{"formula": "Cr4Mo2V3", "sg": "P-3m1, trigonal", "case": "(10-10) surface plane, 14.4 Å thick layer", "xc": "PBEsol", "work function Φ [eV]": 4.07}